gaseous SOI2, name: diiodooxosulfur
functional: binary-encounter-Bethe (BEB) theory on G0W0 levels//ωB97X-D3(BJ)
remark: not checked against measurements
10 eV total electron ionisation (EI) cross-section: 0.0662 Å²
12 eV total electron ionisation (EI) cross-section: 1.43 Å²
15 eV total electron ionisation (EI) cross-section: 3.94 Å²
20 eV total electron ionisation (EI) cross-section: 7.58 Å²
30 eV total electron ionisation (EI) cross-section: 12.1 Å²
50 eV total electron ionisation (EI) cross-section: 15.1 Å²

amorphous In-Zn oxide (In:Zn = 2:1), O atom (bonded to 4 In; 3.34 Å from the defect) at interstitial H (charge -1; as a hydroxyl; nearest metals Zn at 2.4 Å, In at 2.8 Å, In at 2.9 Å, In at 3.0 Å and In at 3.1 Å)
functional: LAK on r²SCAN geometries
remark: such values missed their lab check; a learned potential made the glass; metals trap two of the electrons, and in HSE06 such forms are almost never as stable as charge +1
electric quadrupole coupling constant C_Q of the O-17 nucleus: 1.12 MHz

bare RuAl(110), ordered monolayer of the carboxylic acid C12H24O2 (R-COOH → RCOO* + ½ H2, R = undecyl)
functional: BEEF-vdW on rev-vdW-DF2 geometries
remark: this kind of calculation missed its lab check; r2SCAN+rVV10's magnetism here may be an artefact
most stable coverage by energy per molecule (among 3.19, 3.99 and 5.32): 3.99 molecules/nm²

dissociation step [Pb(CH2N5)(H2O)4]⁺ = [Pb(CH2N5)(OH)(H2O)3] + H⁺ (aqueous), ligand, in any protonation state: 5-aminotetrazolate
functional: DLPNO-CCSD(T)/CBS//B3LYP-D4 plus ωB97M-V/SMD solvation with no outer waters and a literature proton hydration energy
remark: the same calculation in ωB97M-V/SMD missed its lab check; the method's mean absolute error on like measurements is 4.4 log units
negative base-10 logarithm of the acid dissociation constant at 25 °C: 8.7

plasma-free ALD of Ti5Si3 on Si/Ti-terminated Ti5Si3(0001) using Ti(CH3CH(CH3)O)4 followed by Si2Cl6 and then H2, doses: 10 Pa for 2 s then 100 Pa for 10 s then 100 Pa for 10 s, with 5 s purges
functional: a mean-field microkinetic model on RPBE//rev-vdW-DF2 (worse than guessing on published processes)
remark: this model missed its lab check; the model has no sink for the precursor's carbon, so any that stays limits growth; some by-products' volatility is assumed; no growth of Ti5Si3; that may be false, as this functional puts deposition too far uphill
net Si GPC at 200 °C: 0.00 atoms/nm²
net Ti GPC at 200 °C: 0.00 atoms/nm²
net Si GPC at 300 °C: 0.021 atoms/nm²
net Ti GPC at 300 °C: -0.013 atoms/nm²

the reaction TiF4* → TiF3* + F* on Al-terminated γ-TiAl(110) precovered with 6.6 C2H5 per nm², 1.37 nm² cell
functional: optB88-vdW//rev-vdW-DF2
remark: the same calculation in rev-vdW-DF2 missed its lab check on clean surfaces' barriers; the surface itself rearranges; the layer rearranges into a higher form than its reference, and a lower one may exist; may include a further rebuilding of the surface
ETS − EIS, with the adsorbed reactant as initial state: 0.16 eV
transition-state energy relative to that on the clean surface, both referenced to the gas phase: 1.54 eV

α-Al2O3 (R-3c), N on O's site next to a vacancy of O, net spin 1 μB at charge 0 and 0 μB at charge -1
functional: DD-r²SCAN + one-dimensional multiphonon theory with HSE06 coupling
remark: such values missed their lab check badly, and real capture can be far faster
direct multiphonon electron capture cross-section at 300 K, charge state 0: 1.1e-22 cm²

gas-phase dipolar dissociation e⁻ + Ni(CO)3(NH3) → Ni(CO)3⁻ + NH3⁺ + e⁻
functional: CCSD(T)//ωB97X-D3(BJ)
remark: not checked against measurements; some of this molecule's thresholds have a large triples correction
0 K thermochemical threshold energy: 9.88 eV

reaction Cu(dmap)2* → Cu(CH3N(CH3)CH2C(CH3)O)(dmap)* + H* on Al-terminated θ-CuAl2(001) precovered with 21.9 Cu per nm², 1.83 nm² cell, dmap: 1-dimethylamino-2-propoxide
functional: harmonic transition-state theory on RPBE//rev-vdW-DF2
remark: the surface itself rearranges; a bond is so stretched that an adsorbate may be little more than its pieces; the layer has a lower arrangement that the search missed; the barrier may be far too high, as the path may not begin at the reactant's lowest pose; the layer rearranges into a lower form than its reference; the layer is metastable; may be too fast, as any rise to the separated fragments isn't counted
log10 of the forward rate coefficient in s⁻¹ at 200 °C: 2.6

cubic Mo3Al (No. 223), osmium diffusion by exchange with a vacancy, substituting for Mo, as a complex with a vacant Mo site
functional: RPBE on r²SCAN geometries
remark: not checked against measurements; an upper bound; activation energies built on it missed their lab check
diffusion barrier along [100]: 3.23 eV
upper bound on the 3D migration barrier: 3.27 eV
peak energy of the highest impurity–vacancy exchange step, measured from the most strongly bound impurity–vacancy pair: 2.29 eV

Cl on O's site in amorphous In-Ga-Zn oxide (In:Ga:Zn = 4:2:3), charge +1, as a chloride ion, with Cl bonded to In at 2.46 Å, In at 2.73 Å
functional: r2SCAN
remark: a learned potential made the glass
highest harmonic vibrational frequency of the defect atoms (host fixed): 271 cm^-1
Bader charge of that Cl: -0.66 e

the reaction Ta(CH3)(NH2)Cl2* → Ta(CH3)Cl2* + NH2* on N-terminated ε-TaN(10-11)
functional: harmonic transition-state theory on r²SCAN+rVV10//rev-vdW-DF2
remark: the same calculation in rev-vdW-DF2 missed its lab check on barriers
log10 of the forward rate coefficient in s⁻¹ at 200 °C: 5.0
log10 of the forward rate coefficient in s⁻¹ at 300 °C: 6.6
log10 of the forward rate coefficient in s⁻¹ at 400 °C: 7.7
base-10 logarithm of the per-site reverse rate constant in s⁻¹ at 300 °C and unit coverages: 0.7

the gas-phase abstraction IrH(CO)4 + NH2 → Ir(CO)4 + NH3
functional: r²SCAN-D4//ωB97X-D3(BJ)
remark: the same calculation in ωB97M-V missed its lab check on transition metals' reaction enthalpies; strong spin-orbit coupling is left out
heat of reaction ΔH at 298 K: -137.1 kJ mol⁻¹

1T-HfS2 (No. 164), iridium incorporated on the hafnium sublattice, Δμi = 0 for all elements, relative to the elemental phases
functional: rev-vdW-DF2 with HSE06 band edges
remark: not checked against measurements
ΔHf (EF = E_VBM + Eg/2): 4.45 eV
q minimizing the formation energy E_f(q) at EF = Eg/2 above the VBM: -1 e

3C-SiC (No. 216), cobalt incorporated on the silicon sublattice, 3C polytype, charge -1, spin 2, about D2d symmetry, nucleus: Si with 4 C at 1.85 to 1.90 Å, 3.07 Å from the atom with the most spin, mean of 4 alike
functional: HSE06
remark: the isotropic part lacks core polarization
²⁹Si HFC Axx (principal value of smallest magnitude): -3.79 MHz
²⁹Si principal hyperfine coupling constant (intermediate in magnitude): -4.06 MHz
largest-magnitude principal component of A(²⁹Si): -6.05 MHz

wurtzite GaN (No. 186), manganese incorporated on the gallium sublattice next to interstitial fluorine, lowest-energy structure taken separately for each charge
functional: DD-r²SCAN
remark: not checked against measurements
relaxation volume in charge state 0: 7.0 Å3
strain derivative of the formation energy in charge state 0 under tensile biaxial strain in the (001) plane: -89 meV/%
strain sensitivity of the defect formation energy under [100] uniaxial tensile stress, signed minimum over orientations (q = 0): -40 meV/%
strain derivative of the defect formation energy for uniaxial stress along [100] (tensile strain positive), charge state 0, maximum over defect orientations: -11 meV/%

pristine wurtzite ZnO(10-10), N atom (in C6H18N3Sn; bonded to 2 C and Sn, and to Zn of the surface; one of 2 alike) of the adsorbed product of the step Sn(NMe2)4 → Sn(NMe2)3* + NMe2*, at a coverage of 0.75/nm²
functional: r²SCAN on r²SCAN+rVV10 geometries
remark: the product may have lower forms
Bader charge on N in the ground state: -1.22 e
N Bader charge (core-hole state, incl. hole charge): -1.19 e
increase in the adsorbate's Bader electron population with the core hole (an overestimate of the charge transfer): 0.28
spread of the N 1s initial-state shifts across like atoms (highest minus lowest): 0.10 eV

diamond cubic Si (No. 227), substitutional gold next to substitutional tellurium, lowest-energy structure taken separately for each charge
functional: HSE06
remark: the spin is unsure
(1+/0) charge transition level above the VBM: 0.48 eV
pressure coefficient of ε(+1/0) − EV: 2 meV/GPa
d[EC − ε(+1/0)]/dP: -20 meV/GPa

cubic ordered Ga0.75Al0.25P (No. 215), nickel incorporated on the gallium sublattice, alloy with an ordered atomic arrangement
functional: HSE06
remark: less sure for a partly filled d or f shell; this method missed its lab check
(0/1-) charge transition level above the VBM: 0.52 eV
(0/1-) charge transition level below the CBM: 1.76 eV
(1-/2-) charge transition level above the VBM: 1.66 eV
(1-/2-) charge transition level below the CBM: 0.63 eV

bare monoclinic HfO2(001), N atom (bonded to N, and to O and Hf of the surface) of intact adsorbed N2O, coverage 0.95 per nm²
functional: r²SCAN ΔSCF on r²SCAN+rVV10 geometries
remark: not checked against measurements; the surface is metastable, as it has a lower form
initial-state component of the N 1s binding-energy shift with respect to N bonded to one other N in the free N2O molecule: 1.36 eV

reaction Zr(CH3NCH2)* → Zr* + CH3NCH2* on Al-terminated D023-ZrAl3(110)
functional: harmonic transition-state theory on r²SCAN+rVV10//rev-vdW-DF2
remark: the same calculation in rev-vdW-DF2 missed its lab check on barriers
log10 of the forward rate coefficient in s⁻¹ at 200 °C: -1.6
log10 of the forward rate coefficient in s⁻¹ at 300 °C: 0.9
log10 of the forward rate coefficient in s⁻¹ at 400 °C: 2.7
base-10 logarithm of the per-site reverse rate constant in s⁻¹ at 300 °C and unit coverages: 8.3

HfSiO4 (I41/amd), P on Si's site next to Y on Hf's site, charge -2
functional: r2SCAN
remark: such values missed their lab check
O 1s initial-state CLS (binding-energy scale, perfect-crystal reference) of one atom at a distance of 4.5 Å from the defect centre: -0.75 eV
O 1s initial-state CLS (binding-energy scale, perfect-crystal reference) of one atom at a distance of 4.6 Å from the defect centre: -0.95 eV

interstitial Mo in amorphous Y2O3, averaged over the lowest-energy site in each cell
functional: PBEsol on r²SCAN geometries
remark: not checked against measurements; a learned potential made the glass; this method may prefer other sites
(5+/4+) charge transition level above the VBM: 1.29 eV
(4+/3+) charge transition level above the VBM: 2.16 eV
(1+/0) charge transition level above the VBM: 3.11 eV

B1 MgO, oxygen self-interstitial, q = +1, point group C_2h
functional: HSE06 at r²SCAN's lattice
O–O bond length at the defect: 1.306 Å

adsorbed SiH3CH3 → adsorbed SiH2CH3 + adsorbed H on Co/Si-terminated CoSi(100) bearing 3.2 Me-amd ligands per nm², 1.56 nm² cell, Me-amd: N,N'-dimethylacetamidinate
functional: harmonic transition-state theory on RPBE//rev-vdW-DF2
remark: the layer has a lower arrangement that the search missed
log₁₀ of the reaction probability per gas-surface collision at 300 °C, without blocking by the layer: -18.5

amorphous Ga-Zn oxide (Ga:Zn = 1:1), Zn atom (bonded to 4 O; 3.48 Å from the defect) at interstitial H (charge -1; as a hydroxyl; nearest metals Ga at 2.5 Å, Zn at 2.6 Å, Zn at 2.8 Å, Zn at 2.8 Å and Ga at 3.1 Å)
functional: r2SCAN
remark: not checked against measurements; a learned potential made the glass; metals trap two of the electrons; includes a lasting rearrangement of the glass; without the cell's charged background, about 0.2 eV higher per unit of positive charge; with the core hole its sign may differ
ΔEB(Zn 1s, initial state) with respect to the pristine-film Zn average: 0.72 eV
initial-state chemical shift of the Zn 1s XPS binding energy from the same atom's defect-free value: 0.42 eV

gaseous La(OAc)3, name: tris(acetato)lanthanum
functional: ωB97X-D3(BJ)
Hirshfeld charge q(La): 0.96 e
Hirshfeld charge on each acetato ligand: -0.32 e

Rh_Cu defect 1.8 Å below the Cu(100) surface
functional: RPBE on rescaled rev-vdW-DF2 geometries
remark: the same calculation in rev-vdW-DF2 missed its lab check on pure metals
substitution energy of Rh for Cu relative to bulk Rh and bulk Cu: 0.00 eV
energy of the impurity at this site relative to the same kind of site 5.4 Å deep (negative means more stable here): 0.05 eV

Co(acac)2 adsorbed on Si-terminated CoSi2(111) precovered with 8.1 H per nm², 1.49 nm² cell, acac: acetylacetonate
functional: RPBE//rev-vdW-DF2
remark: the same calculation in rev-vdW-DF2 missed its lab check on clean surfaces; the layer has a lower arrangement that the search missed
E_ads (negative if bound): 0.73 eV

surface-bound SiF4 on silicon-terminated Mo5Si3(110)
functional: optB88-vdW//rev-vdW-DF2
remark: the same calculation in rev-vdW-DF2 missed its lab check on binding energies
harmonic-oscillator adsorption free energy at 10 Pa, 200 °C: 0.77 eV
harmonic-oscillator adsorption free energy at 10 Pa, 300 °C: 0.98 eV
harmonic-oscillator adsorption free energy at 10 Pa, 400 °C: 1.18 eV

reaction Si(CH3)(N(C(CH3)(NCH3))(CH3))* → Me-amd* + SiCH3* on Co(0001), Me-amd: N,N'-dimethylacetamidinate
functional: optB88-vdW//rev-vdW-DF2
remark: not checked against measurements
ΔEr (each adsorbed species calculated separately): -0.09 eV

single gold adatom at the B-type step edge, with its triangular microfacet, on osmium (0001)
functional: transition-state theory on PBEsol with r²SCAN+rVV10's prefactor
remark: the same calculation in r2SCAN+rVV10 missed its lab check on barriers
k_hop,down per path (T = 25 °C): 1.3e+06 s⁻¹
k_hop,down per path (T = 100 °C): 2e+07 s⁻¹
k_hop,down per path (T = 250 °C): 4.5e+08 s⁻¹
k_hop,down per path (T = 400 °C): 2.5e+09 s⁻¹